Relaxed structures from a DFT study of Al on W's site beside a vacancy of Se in free-standing monolayer 2H-WSe2

They can include metastable forms and reference structures, such as a clean host or a free molecule. Learned potentials proposed many of the starting structures, and made any amorphous part.

A slab (AlSe71W35, charge -2, net moment 1 μB), relaxed in rev-vdW-DF2:
107
Lattice="19.8263 0 0 -9.9132 17.1701 0 0 0 19" pbc="T T F"
Se -8.107 16.146 7.728
Se 8.108 16.146 7.729
Se 3.309 1.949 7.839
Se 16.517 1.949 7.839
Se -1.656 4.798 7.831
Se 1.656 4.797 7.833
Se -6.565 13.309 7.843
Se 6.566 13.309 7.843
Se 9.913 13.325 7.839
Se -4.886 16.199 7.835
Se 4.887 16.199 7.836
Se 6.615 1.918 7.894
Se 9.913 1.914 7.912
Se 13.211 1.918 7.894
Se 4.956 4.785 7.904
Se 8.26 4.774 7.918
Se 11.567 4.773 7.918
Se 14.871 4.785 7.904
Se -3.302 7.636 7.899
Se 0 7.647 7.896
Se 3.302 7.636 7.9
Se 6.604 7.631 7.911
Se 9.913 7.627 7.916
Se 13.222 7.631 7.911
Se -4.941 10.478 7.898
Se -1.647 10.494 7.897
Se 1.647 10.494 7.897
Se 4.942 10.479 7.899
Se 8.252 10.477 7.894
Se 11.575 10.478 7.894
Se -3.283 13.342 7.891
Se 3.283 13.343 7.891
Se 0 13.35 7.897
Se -1.635 16.216 7.894
Se 1.635 16.216 7.894
Se 0 1.726 8.131
Al 9.915 16.651 9.295
W 3.4 0.026 9.478
W 16.428 0.027 9.479
W -1.647 2.953 9.499
W 1.645 2.952 9.499
W 0 5.713 9.549
W -8.219 14.25 9.496
W -4.95 14.305 9.545
W 4.95 14.305 9.546
W 8.219 14.25 9.496
W 9.913 0 9.585
W 4.942 2.866 9.557
W 8.256 2.861 9.59
W 11.57 2.861 9.59
W 14.884 2.865 9.557
W -3.274 5.73 9.576
W 3.274 5.73 9.577
W 6.603 5.729 9.592
W 9.913 5.724 9.598
W 13.224 5.73 9.592
W -4.948 8.583 9.588
W -1.654 8.593 9.579
W 1.654 8.593 9.579
W 4.948 8.582 9.588
W 8.256 8.584 9.589
W 11.57 8.585 9.588
W -6.59 11.444 9.568
W -3.295 11.442 9.578
W 0 11.447 9.582
W 3.295 11.442 9.579
W 6.59 11.444 9.568
W 9.913 11.446 9.554
W -1.644 14.309 9.576
W 1.644 14.309 9.577
W -3.294 17.16 9.563
W 3.294 17.161 9.563
Se -8.271 16.295 11.083
Se 8.273 16.296 11.082
Se 3.215 1.908 11.185
Se 16.611 1.907 11.186
Se 0 7.618 11.241
Se 8.262 10.51 11.248
Se 11.565 10.51 11.248
Se -6.611 13.369 11.233
Se -3.31 13.361 11.245
Se 3.31 13.361 11.246
Se 6.611 13.369 11.234
Se 9.913 13.388 11.192
Se -4.964 16.222 11.225
Se 4.965 16.222 11.224
Se 6.582 1.903 11.25
Se 9.913 1.907 11.268
Se 13.244 1.904 11.251
Se -1.608 4.749 11.26
Se 1.607 4.749 11.259
Se 4.934 4.761 11.251
Se 8.253 4.768 11.272
Se 11.574 4.768 11.272
Se 14.892 4.761 11.251
Se -3.292 7.624 11.264
Se 3.292 7.624 11.265
Se 6.602 7.635 11.272
Se 9.913 7.638 11.271
Se 13.224 7.635 11.272
Se -4.951 10.497 11.261
Se -1.65 10.494 11.264
Se 1.65 10.494 11.265
Se 4.951 10.497 11.261
Se 0 13.356 11.261
Se -1.657 16.217 11.258
Se 1.657 16.217 11.259
